First-principles data

Task: estimate the DFT-PBEsol result for ordered Sc0.6Ga0.4N [R-3m].
Answer: formation energy -1.3 eV per atom

Q: What does DFT-PBEsol give for ordered PbSe0.5Te0.5 [P4/mmm]?
A: The lowest optical phonon at the zone centre (negative if imaginary) is -32.37 cm⁻¹.

Q: What does DFT-PBE give for BaCaMn2O6 [Fm-3m] (remark: not the ground state)?
A: The formation energy is -2.1 eV per atom.

Experimentally, MnPd (Pm-3m) has a = 3.16 Å (β, CsCl type, approximate).
Task: estimate the DFT-PBEsol result for CsCl-type MnPd (remark: not the ground state).
Answer: density 9.267 g/cm³, mean distance to the nearest neighbour 2.658 Å, lattice constant a 3.069 Å and mean distance from the Pd site to its 8 nearest neighbours 2.658 Å